| compound | space group | system | theory | remark | result |
|---|---|---|---|---|---|
| diffusion of Al within the plane of the Σ3 (111)/[1-10] symmetric tilt GB of FCC Rh | - | - | PBEsol | the same calculation in r2SCAN missed its lab check | diffusion activation energy along [1-10], including any defect formation 3.61 eV; diffusion activation energy along [11-2], including any defect formation 3.61 eV; activation energy difference relative to bulk diffusion, along the easiest direction -0.20 eV; minimum Q_gb plus segregation energy, relative to lattice diffusion -0.27 eV |
| perovskite-type NaTaO3 | - | (110) film, -2% biaxial epitaxial strain, Pnma | PBEsol | not checked against measurements | lowest Γ-point optical phonon frequency (20-atom cell, no LO-TO splitting) 53 cm^-1; maximum optical phonon frequency at Γ (20-atom cell, LO–TO splitting neglected) 949 cm^-1 |
| In substituting for Hf near the a-HfO2/a-InGaZnO4 interface | - | d = 1.5 Å from interface 1 into a-HfO2, local coordination 6 × O | HISS | one site in one model; includes a wider rearrangement of the stack; involves a charge at which the stack's own anions bond to each other; not converged with the cell's size; the same calculation in HSE06 missed its lab check | (+1/-1) charge transition level above the a-InGaZnO4 VBM 2.28 eV |
| parallel bilayer of CdI2-type ZnBr2 on PtSe2 in AbC BcA stacking | - | stacking sequence read from the bottom up, capital letters denote anions, lattice-matched by strain | r2SCAN+rVV10 | not checked against measurements | VBM energy at 0.10 of the way from Γ to K, with the vacuum level above the slab set to zero -5.841 eV; fraction of the VBM state localized on layer 1 from the bottom 100 %; fraction of the VBM state localized on layer 2 from the bottom 0.00 %; lowest conduction-band energy referred to the vacuum above (at 0.44 of the way from the zone centre to M) -4.233 eV; fraction of the CBM state localized on layer 1 from the bottom 98 %; fraction of the CBM state localized on layer 2 from the bottom 2 % |
| single Hf atom on Te-deficient freestanding monolayer 1H-MoTe2, one Te atom removed from the top surface | - | adsorption minimum, atom coming from beneath the sheet | r2SCAN+rVV10 | this method missed its lab check | z − z_mid, with z_mid the mid-plane of the sheet -1.43 Å |
| hydroxylated wurtzite ZnO(0001), with 5.6 bridging OH per nm² | - | surface O atom (bonded to 2 H and Zn; donating 2 H bonds to O; 0.6 Å above the adsorbate-free surface's top heavy atom) beside intact adsorbed HfCl4, coverage 0.92 per nm² | r2SCAN on r2SCAN+rVV10 geometries | the slab has an unscreened polarization field; a bond of the surface opens | ground-state q_Bader(O) -1.36 e; q_Bader(O) with the core hole (hole charge included) -0.88 e |
| amorphous Ga-Zn oxide (Ga:Zn = 1:5) | - | O atom (neighbours Zn at 1.80 Å (which has 3 O), Ga at 1.91 Å (4 O), Zn at 2.08 Å (4 O); 2.21 Å from the defect) at an O vacancy (charge +2; the missing O was bonded to 1 Ga and 3 Zn; nearest metals Ga at 2.0 Å, Zn at 2.1 Å, Zn at 2.6 Å, Zn at 2.7 Å and Ga at 3.2 Å), 1 eV broadening, energy scale calibrated to ZnO's measured peak | r2SCAN with half a core hole | not checked against measurements; a learned potential made the glass | oxygen K-edge photoabsorption cross section at peak 1 of 4 0.98 Mb; O K-edge absorption cross section at the 2nd of 4 peaks 1.14 Mb; maximum cross-section of the 3rd of 4 peaks in the O K-edge absorption spectrum 0.58 Mb; photoabsorption cross-section σ at O K-edge peak 4 of 4 0.72 Mb |
| pristine Mo(110) | - | band of the twist of CH2 bonded to C and three Mo (mixed with the twist of CH2 bonded to C and two Mo; one mode per cell) at the reacting site after the step Et* → CH2=CH2* + H* (earlier: Et is adsorbed alone), 1.1 nm² per periodic cell | PBEsol | not checked against measurements; the product may have lower forms | infrared band strength per cell for out-of-plane polarisation 1.5 km/mol |
| rhodium monosilicide (RhSi) | Pnma | cobalt interstitial migration, lattice constants ordered as b < a < c | r²SCAN | not checked against measurements | E_m along [010] 1.54 eV; E_m in the (100) plane 2.08 eV; migration energy for three-dimensional diffusion 2.16 eV; dissolution energy of Co at the rate-limiting saddle point (reference: bulk cobalt) 3.30 eV |
| amorphous Ga-Zn oxide (Ga:Zn = 1:2) | - | Ga atom (bonded to 4 O; 2.99 Å from the defect) at interstitial H (charge +1; as a hydroxyl; nearest metals Zn at 2.5 Å, Zn at 2.5 Å, Zn at 2.5 Å, Zn at 2.8 Å and Zn at 2.8 Å) | LAK on r2SCAN geometries | such values missed their lab check; a learned potential made the glass | C_Q (e²qQ/h) of ⁷¹Ga -13.8 MHz |
| fluorine incorporated in place of oxygen in an amorphous In-Ga-O network (In-to-Ga ratio of 1 to 1) | - | averaged over sites | HSE06 + transition-state theory with r2SCAN prefactors | a learned potential made the glass; not checked against measurements; a lower hop is often missed; one hop doesn't show how mobile it is | log10 of the F jump frequency per second via the lowest-barrier path, q = +1, at 100 °C -3.9; log10 of the F jump frequency per second via the lowest-barrier path, q = +1, at 250 °C 0.9; log10 of the F jump frequency per second via the lowest-barrier path, q = +1, at 400 °C 3.6 |
| a-InGaZnO4 (cooling rate 270 K/ps) | - | O atom (bonded to 3 Ga; 3.20 Å from the defect) at interstitial H (charge +1; as a hydroxyl; nearest metals Zn at 2.3 Å, Zn at 2.6 Å, In at 2.7 Å, Ga at 2.7 Å and Zn at 2.7 Å) | LAK on r2SCAN geometries | such values missed their lab check; a learned potential made the glass | ¹⁷O NMR quadrupolar coupling parameter C_Q 3.84 MHz |
| Si2Cl6 adsorbed at 1.9 PF3 nm⁻² precoverage on the Ni-terminated δ-Ni2Si(100) surface (axes b<a<c) | - | slab cell with a surface area of 1.05 nm² | rev-vdW-DF2 | - | adsorbate net charge from Bader charge analysis 0.03 e; ΔΦ_ads -0.82 eV; highest-frequency harmonic mode of the adsorbate 591 cm^-1 |
| F on O's site in amorphous In-Ga-Zn oxide (In:Ga:Zn = 1:3:6) | - | at an O site originally bonded to Ga at 1.93 Å, Zn at 1.96 Å, Zn at 1.99 Å, Zn at 2.05 Å | r²SCAN | a learned potential made the glass; not checked against measurements; one site in one model; includes a lasting rearrangement of the glass | energy of reaction of ½F2 with the oxygen vacancy of charge 0 to give a filled site of charge +1 (Fermi level at the bottom of the conduction band, negative if energetically favourable) -5.24 eV; energy of reaction of ½F2 with the oxygen vacancy of charge +2 to give a filled site of charge +1 (Fermi level at the bottom of the conduction band, negative if energetically favourable) -4.61 eV |
| (2×1) reconstruction of clean Si(001) | - | band of the wag of GeH2 bonded to Ge (mixed with the wag of H bonded to Ge and Si; the higher in wavenumber of 2 such; one mode per cell) at the reacting site after the step Ge2H6(g) → Ge2H5* + H* (at the two atoms of one dimer (bare Ge and bare Ge)), 2.4 nm² per periodic cell | r2SCAN+rVV10 | the product may have lower forms | portion of the band attributable to the stated motion 38 % |
| a 6-layer stack of WS2 in AbA BcB CaC BcB CaC BcB stacking | - | sites lettered from the bottom, anions in capitals | r2SCAN+rVV10 | not checked against measurements | atom-averaged electrostatic potential of layer 2 minus that of layer 1 (counting from the bottom) -46.4 mV; transferred electron density Δn from layer 1 (lower) to layer 2 (upper) 1.64 ×10¹² cm⁻²; atom-averaged electrostatic potential of layer 3 minus that of layer 2 (counting from the bottom) -54.3 mV; transferred electron density Δn from layer 2 (lower) to layer 3 (upper) 1.71 ×10¹² cm⁻²; atom-averaged electrostatic potential of layer 4 minus that of layer 3 (counting from the bottom) 54.7 mV; transferred electron density Δn from layer 3 (lower) to layer 4 (upper) -1.75 ×10¹² cm⁻² |
| amorphous In-Ga-Zn oxide (In:Ga:Zn = 2:1:2) | - | Zn atom (bonded to 4 O; 3.94 Å from the defect) at an O vacancy with one H 2.2 Å away (charge -1; as H on metal; the missing O was bonded to 3 In and 1 Ga; the metals nearest to the vacant site are Ga at 1.6 Å, In at 2.2 Å, In at 2.5 Å, In at 2.5 Å and Ga at 3.4 Å) | r²SCAN | such values missed their lab check; a learned potential made the glass; it may ionize in a larger cell; metals trap two of the electrons, and in HSE06 such forms are almost never as stable as charge +1 | zinc-67 quadrupolar coupling C_Q -23.4 MHz; quadrupolar asymmetry 0.33 |
| unsupported (001) nanosheet comprising 6 cationic layers of m-ZrO2 (P21/c) | - | dopants in the middle layers: 1 Ge for Zr in a bare 2×1 cell of 54 Å² | LDA on r2SCAN+rVV10 geometries | not checked against measurements; the doped film is only metastable | reaction energy for Ge doping that consumes rutile GeO2 and yields monoclinic ZrO2 0.699 eV per Ge; magnitude of the change in the vacuum-level step ΔE_vac due to doping 0.14 eV |
| carbon at the Σ13 (431)[-111] symmetric tilt boundary of body-centered cubic W | - | one solute per 1.02 nm² of boundary area | r²SCAN | this method missed its lab check | segregation energy from interstitial solution in bulk tungsten to the energetically most favourable site (negative if bound) -2.33 eV |
| ZrCl4* + AlCl3* → AlCl4* + ZrCl3* on the Al-terminated (110) surface of D0₂₃ ZrAl3 | - | - | RPBE//rev-vdW-DF2 | a much lower path may exist; further bonds break past the saddle | activation energy relative to the separately adsorbed reactants 2.19 eV |
| cubic boron monoarsenide | - | nearest-neighbor C_As–H_i pair, charge 0, C3v symmetry, local vibrational mode: the 4th highest of 9 | r²SCAN | - | wave number within the harmonic approximation 781 cm^-1; harmonic LVM frequency (defect carbon as ¹³C instead of ¹²C) 766 cm^-1 |
| non-crystalline In-Ga oxide of metal composition In:Ga = 1:5 | - | O atom (bonded to 3 Ga; 2.45 Å from the defect) at interstitial H (charge -1; as a hydroxyl; nearest metals Ga at 2.4 Å, Ga at 2.5 Å, Ga at 2.5 Å, Ga at 2.7 Å and Ga at 2.8 Å) | r²SCAN | not checked against measurements; a learned potential made the glass; metals trap two of the electrons, and in HSE06 such forms are almost never as stable as charge +1; without the cell's charged background, about 0.2 eV higher per unit of positive charge; with the core hole its sign may differ | O 1s XPS binding energy shift (initial-state approximation) referenced to the mean of all O sites in the defect-free film 0.18 eV; initial-state contribution to the O 1s binding energy shift, referenced to the same atom with no defect present 0.07 eV |
| clean platinum (111) surface | - | ordered monolayer of the alkyne C8H6 (R-C≡CH → RCC* + ½ H2, R = phenyl), coverage 4.28 molecules nm⁻², 2 per surface cell | optB88-vdW on rev-vdW-DF2 geometries | this kind of calculation missed its lab check; such changes were mostly too negative; noisy by about 0.05 eV | work-function modification Δϕ due to the coating -2.52 eV |
| pre-reactive complex for the protonolysis reaction WOF4 + CH3SH → WO(CH3S)F3 + HF in the gas phase | - | S = 0 | ωB97X-D3(BJ) | - | length of the W–F bond that is cleaved in the reaction 1.86 Å; Mayer bond order of the reaction's scissile W–F bond 0.98; length of the H–S bond that is cleaved in the reaction 1.34 Å; Mayer bond order of the reaction's scissile H–S bond 0.95; W–S separation for the bond created by the reaction 2.81 Å; W-S MBO (bond formed on reaction) 0.35 |